First-principles data

r2SCAN gives a Zn atom (bonded to 4 O; 3.09 Å from the defect) at interstitial H (charge -1; as H on metal; nearest metals Zn at 1.6 Å, Zn at 1.7 Å, Zn at 3.1 Å, Zn at 3.5 Å and Ga at 3.5 Å) in amorphous gallium-zinc oxide (1:5 Ga:Zn) (remark: such values missed their lab check; a learned potential made the glass; usually not the lowest form at this charge; includes a lasting rearrangement of the glass) a QCC C_Q for Zn-67 of -16.9 MHz and an electric-field-gradient (EFG) asymmetry η of 0.83.